[r2SCAN+rVV10] InBiSe2 (R3m): polar well depth upper bound = -28.1 meV/atom, non-polar reference's energy above the crystal = -28.1 meV/atom
[r2SCAN+rVV10] AsTe (C2): polar well depth upper bound = 27.2 meV/atom, non-polar reference's energy above the crystal = 27.2 meV/atom
[r2SCAN+rVV10] NbRhS4 (Pmn21): polar well depth upper bound = 3.2 meV/atom, non-polar reference's energy above the crystal = 3.2 meV/atom
[r2SCAN+U+rVV10] C2H14Mn2N2O10P2 (P1): polar well depth upper bound = 18.9 meV/atom, non-polar reference's energy above the crystal = 18.9 meV/atom